DFT-PBEsol run on Mg2Sc3MnS8 (space group R-3m), Na(Mg), 1/4 substitution finished: density of states within about 0.4 eV of the Fermi level = 0.122 states/eV per atom, spin polarisation near the Fermi level = 62.69 %, net spin moment of the cell = 7 μB, largest spin moment on one atom = 3.521 μB
DFT (r2SCAN) run on Mg4AlSn (space group P4/mmm), Hg(Al), 1/4 substitution finished: density of states within about 0.4 eV of the Fermi level = 0.312 states/eV per atom
rev-vdW-DF2 run on TiV (space group P4/nmm) finished: density of states within about 0.4 eV of the Fermi level = 1.580 states/eV per atom
hybrid DFT (HSE06) run on NbCoB2 (space group Pnma), Rh(Co), 1/8 substitution finished: density of states within about 0.4 eV of the Fermi level = 0.308 states/eV per atom
optPBE-vdW run on In5As2Sb3 (space group C2/m) finished: density of states within about 0.4 eV of the Fermi level = 0.500 states/eV per atom
DFT (r2SCAN) run on SnSi5 (space group P3m1), V(Sn)× (site 2 of 2), periodic cell with 36 atoms (remark: doubtful: a label or description may not fit the structure that was computed) finished: density of states within about 0.4 eV of the Fermi level = 0.149 states/eV per atom
DFT-PBEsol run on TaSiC2 (space group Cm), Ge(C) (site 5 of 8), 1/24 substitution (remark: doubtful: it relaxed to a cell whose proportions differ from the given one's by over 8%) finished: density of states within about 0.4 eV of the Fermi level = 0.362 states/eV per atom
DFT-PBEsol run on Sc4CoPd2Zn (space group R-3m) finished: density of states within about 0.4 eV of the Fermi level = 0.672 states/eV per atom
DFT-PBEsol run on Ti4V2C3N3 (space group P3m1) finished: density of states within about 0.4 eV of the Fermi level = 0.427 states/eV per atom, shear modulus (Hill average) = 208.1 GPa, Young's modulus (Hill average) = 507.5 GPa, elastic constant C11 = 567.1 GPa, elastic constant C12 = 152.6 GPa, elastic constant C13 = 181.3 GPa
DFT (r2SCAN) run on Mn12Co12WGe11 (space group P-62m) finished: density of states within about 0.4 eV of the Fermi level = 0.618 states/eV per atom, spin polarisation near the Fermi level = -16.73 %, largest spin moment on one atom = 3.350 μB
DFT (r2SCAN) run on CoCuAl3 (space group R3m), neutral Co vacancy, 35-atom cell finished: density of states within about 0.4 eV of the Fermi level = 0.444 states/eV per atom, spin polarisation near the Fermi level = -24.09 %, net spin moment of the cell = 10.28 μB, largest spin moment on one atom = 1.711 μB
HSEsol run on NbFe2 (space group Fd-3m) finished: density of states within about 0.4 eV of the Fermi level = 0.672 states/eV per atom, spin polarisation near the Fermi level = 45.28 %, largest spin moment on one atom = 2.801 μB
DFT (r2SCAN) run on TaCuGe2 (space group P4/nmm) finished: density of states within about 0.4 eV of the Fermi level = 0.249 states/eV per atom
DFT-PBEsol run on Ni5O8 (space group C2/m), V(Ni)× (site 3 of 3), periodic cell with 26 atoms (remark: not the ground state; doubtful: the moment doesn't fit the electron count, so bands are partly filled on this k-mesh) finished: density of states within about 0.4 eV of the Fermi level = 0.472 states/eV per atom, spin polarisation near the Fermi level = 2.97 %, net spin moment of the cell = 3.385 μB, largest spin moment on one atom = 1.019 μB
DFT (r2SCAN) run on RePt3Fe4 (space group Fmm2) (remark: not the ground state; doubtful) finished: density of states within about 0.4 eV of the Fermi level = 0.884 states/eV per atom, spin polarisation near the Fermi level = -19.50 %, largest spin moment on one atom = 2.715 μB
DFT (r2SCAN) run on LaYPd4Al2 (space group P-6m2), neutral Pd vacancy (10-fold site), 32-atom cell finished: density of states within about 0.4 eV of the Fermi level = 0.548 states/eV per atom
hybrid DFT (HSE06) run on Ru5Rh (space group C2/m), V(Rh)×, periodic cell with 36 atoms finished: density of states within about 0.4 eV of the Fermi level = 0.718 states/eV per atom
rev-vdW-DF2 run on Ba3Hf2InO9 (space group P-3m1), Sr substituting for Ba (site 1 of 2), 1 in 6 finished: density of states within about 0.4 eV of the Fermi level = 0.714 states/eV per atom
DFT (r2SCAN) run on YSi3 (space group I4/mmm), Cd(Y) (site 2 of 2), 1/8 substitution (remark: doubtful) finished: density of states within about 0.4 eV of the Fermi level = 0.346 states/eV per atom
DFT-PBEsol run on BaLa5S8 (space group I-4), neutral Ba-on-La antisite (site 1 of 2), 28-atom cell finished: density of states within about 0.4 eV of the Fermi level = 0.515 states/eV per atom
hybrid DFT (HSE06) run on IrNiCu2Al4 (space group Cmm2), Cu(Al)× (site 2 of 3), periodic cell with 32 atoms finished: density of states within about 0.4 eV of the Fermi level = 0.183 states/eV per atom
optPBE-vdW run on LaNiAl (space group P2_1/c), Ga(Al), 1/8 substitution finished: density of states within about 0.4 eV of the Fermi level = 0.709 states/eV per atom
r²SCAN+SOC run on Zr3Ge2 (space group P4/mbm) finished: density of states within about 0.4 eV of the Fermi level = 0.686 states/eV per atom
r²SCAN+SOC run on TaV2W2Si10 (space group I4/mmm), Mo(W), 25% Mo doping finished: density of states within about 0.4 eV of the Fermi level = 0.273 states/eV per atom